A15 Nb$_3$In, (221) face / r2SCAN / surface energy 2.1 J/m2